First-principles data

sapphire (alumina), C substituting for O adjacent to H in an interstitial position, total magnetic moment 0 μB for q = +1 and 1 μB for q = 0 | HISS (remark: a lower electronic state was found; such values missed their lab check) | relaxation energy (charge +1, from the geometry of charge 0) 2.08 eV | relaxation energy (charge 0, from the geometry of charge +1) 5.32 eV